When the (10-11) surface of trigonal Ba2 Ca7 [P-31m] (10.1 Å film) is calculated with r²SCAN+D3(BJ), the theoretical E_gap is 0.00 eV. When monoclinic Al2 Cu1 I1 Se3 [Cm] is calculated with DFT (PBEsol), the theoretical E_gap is 1.11 eV. We ran HSE06 hybrid DFT on a freestanding sheet of monoclinic ordered WSe0.5Te1.5 [Cm] (4 layers) and found that its theoretical E_gap is 0.79 eV. When the (110) surface of tetragonal ordered Hf0.2Ti0.8N [I4/mmm] (6.4 Å film) is calculated with DFT (PBEsol), the theoretical E_gap is 0.00 eV. We ran HSE12 on the (010) surface of monoclinic Cu2 O4 Si1 Zn1 [C2/m] (7.0 Å film) and found that its theoretical E_gap is 2.76 eV. We ran HISS on the (100) surface of tetragonal Ag2 In1 Mg2 [P4/mbm] (7.5 Å film) and found that its theoretical E_gap is 0.00 eV. When the (110) surface of cubic Fe1 Ga1 Hf1 Ru1 [F-43m] (4.3 Å film) is calculated with HSE06 hybrid DFT, the theoretical E_gap is 0.00 eV. When tetragonal Mn1 Sn1 Te4 Tl2 [I-42m] is calculated with HSE06 hybrid DFT (remark: not the ground state), the theoretical E_gap is 0.98 eV. When the (100) surface of monoclinic Ir1 Ti4 Zr1 [C2/m] (8.1 Å film) is calculated with HSE06 hybrid DFT, the theoretical E_gap is 0.00 eV. We ran HSE06+D3(BJ) on triclinic ordered Ta0.5Nb0.5SnS2Se2 [P-1] and found that its theoretical E_gap is 0.00 eV. When the (11-20) surface of trigonal Cu2 La1 Si2 Y1 [P-3m1] (8.3 Å film) is calculated with MS-PBEl, the theoretical E_gap is 0.00 eV. When the (0001) surface of hexagonal Mn (elemental manganese) [P63/mmc] (9.9 Å film) is calculated with HSE06 hybrid DFT, the theoretical E_gap is 0.00 eV. In experiments on bulk Mn (phase not stated), the band gap is 0 eV (a metal, no gap).